RbCd₃CoF₉ [Cc] by r2SCAN meta-GGA -> magnetic moment 0.21 μB/atom
CoPd [R-3m], -0.75% biaxial strain in the (10-10) plane by GGA-PBE -> magnetic moment 1.10 μB/atom [experiment: unstrained CoPd (phase not stated): saturation moment per atom = 1.16 μB]
FePt₂Cu [Pmmm], +1% uniaxial strain parallel to [010] by GGA-PBE -> magnetic moment 0.00 μB/atom
FeSb₂ (iron diantimonide) [I4/mcm], +1% [001] uniaxial strain, lateral dimensions fixed by GGA-PBEsol -> magnetic moment 0.00 μB/atom